crystal & system & method & remark & lowest segregation energy E$_{seg}$,min with respect to the most stable solute site in bulk Ir (negative if bound) [eV] \\
\hline
Co at the Σ11 (113)[1-10] STGB in fcc Ir & solute coverage 1.17 atoms/nm² & GGA-PBEsol & the same calculation in r2SCAN missed its lab check & -0.11 \\